Computed values

Calculations on SnGe2Si7 [R3m] with DFT-PBEsol yield a lowest zone-centre optic mode frequency (negative when imaginary) of 50.25 cm^-1, a mean κ_lat (T = 300 K) of 29.89 W m-1 K-1, a lattice thermal conductivity perpendicular to the c axis at 300 K of 38.25 W m-1 K-1, a κph ∥ c at 300 K of 13.19 W m-1 K-1 and a Tr(κL)/3 at 300 K with zero isotopic mass variance of 33.36 W m-1 K-1.
Calculations on ScTaN2O [Ima2, #46] with MACE-MPA-0 (machine-learned potential) (remark: doubtful) yield a lowest zone-centre optic mode frequency (negative when imaginary) of -124.1 cm^-1.
Calculations on AsS2 [C2/m, #12] with HSE06+D3(BJ) yield a lowest zone-centre optic mode frequency (negative when imaginary) of -140.8 cm^-1.
Calculations on ZrMoS4 [Pmmn] (+1.2% uniaxial strain along [100]) with r2SCAN+D3(BJ) yield a lowest zone-centre optic mode frequency (negative when imaginary) of 25.96 cm^-1.
With SevenNet-0 (machine-learned potential), we obtain for Mn2Ge [P63/mmc, #194] (under biaxial strain of +1% in the (0001) plane) a lowest zone-centre optic mode frequency (negative when imaginary) of -97.55 cm^-1.
With vdW-DF2, we obtain for CeMg2Si2-type BaPd2As2 a lowest zone-centre optic mode frequency (negative when imaginary) of 55.37 cm^-1.
Calculations on GaAsSiS [P3m1, #156] with rev-vdW-DF2 yield a lowest zone-centre optic mode frequency (negative when imaginary) of 69.50 cm^-1.
With DFT-HSE06, we obtain for Sn7C [Pmm2, #25] (+1.5% uniaxial deformation along [001], cell otherwise fixed) a lowest zone-centre optic mode frequency (negative when imaginary) of 38.75 cm^-1.